Computed values

Cs2InMgSb2 in #72 / r²SCAN+rVV10 / computed energy gap: 0.00 eV
Cl8RbTlZn2 in #2 / r²SCAN+rVV10 / electric field gradient (EFG) V_zz at rubidium nuclei: 2.14 ×10²¹ V/m² / electric field gradient asymmetry η at the rubidium nucleus: 0.66 / absolute value of eQV_zz/h at the rubidium nucleus: 6.91 MHz / maximum rubidium nuclear quadrupole resonance (NQR) frequency: 3.69 MHz / electric field gradient (EFG) V_zz at thallium nuclei: -50.3 ×10²¹ V/m² / electric field gradient asymmetry η at the thallium nucleus: 0.32